## Ti₈C₂N₃ (space group C2/m)
LDA results
density of states within about 0.4 eV of the Fermi level: 0.523 states/eV per atom